1. NaYMnWO6 (No. 4): r2SCAN+U shifted to the HSE06 gap refractive index at long wavelengths 2.12, electronic permittivity 4.48, refractive index at 589 nm 2.20, birefringence at long wavelengths 0.075, birefringence at 589 nm 0.103, Abbe number 16
2. Cu4Zn3Al intermetallic (No. 139): DFT (r2SCAN) electrons per atom (filled shells, Cu 3d) 9.8, band centre from the Fermi level (filled shells, Cu 3d) -3.67 eV, electrons per atom (filled shells, Zn 3d) 10, band centre from the Fermi level (filled shells, Zn 3d) -7.85 eV, electrons per atom (filled shells, Al 3p) 3.2, band centre from the Fermi level (filled shells, Al 3p) -4.12 eV
3. BaIrZn2 (Cmcm): DFT (r2SCAN) wavelength (dip in reflectance) 450 nm, reflectance (dip in reflectance) 49 %
4. ScAgAl intermetallic (No. 189): DFT (r2SCAN) mean Bader basin volume (Sc) 11.8 Å³, mean Bader basin volume (Ag) 28.1 Å³, mean Bader basin volume (Al) 16.0 Å³
5. YPdAgAu intermetallic (No. 216): DFT (r2SCAN) electrons per atom (filled shells, Y 4d) 2.1, band centre from the Fermi level (filled shells, Y 4d) -2.95 eV, electrons per atom (filled shells, Pd 4d) 9.4, band centre from the Fermi level (filled shells, Pd 4d) -2.69 eV, electrons per atom (filled shells, Ag 4d) 9.8, band centre from the Fermi level (filled shells, Ag 4d) -4.69 eV
6. cesium thallium mercury bromide (CsTlHgBr4) (No. 11): r2SCAN+rVV10 shifted to the HSE06 gap refractive index at 589 nm (perpendicular to the bc plane) 2.01, refractive index at 589 nm (along b) 2.02, refractive index at 589 nm (along c) 2.12
7. CaPu(BO3)2 (No. 148): DFT (r2SCAN) site moments (Pu) 3.61 μB
8. K2Ca3Si3O10 (No. 2): DFT (r2SCAN) elastic constant (C11) 164 GPa, elastic constant (C12) 45.0 GPa, elastic constant (C13) 41.2 GPa, elastic constant (C22) 146 GPa, elastic constant (C23) 29.3 GPa, elastic constant (C33) 104 GPa